Task: estimate the DFT-PBEsol result for RuB2-type osmium diboride.
Answer: longest distance from Os to its first shell of neighbours 2.284 Å